| crystal | system | functional | remark | q_Bader(ads) [e] | work function shift upon adsorption [eV] | upper end of the adsorbate's harmonic vibrational spectrum [1/cm] |
|---|---|---|---|---|---|---|
| AlH3(N(CH3)3) adsorbed on Al/Sc-terminated Al3Sc(111) precovered with 10.3 Sc per nm² | 1.16 nm² cell | rev-vdW-DF2 | it may split as it lands | -1.64 | -1.15 | 3049 |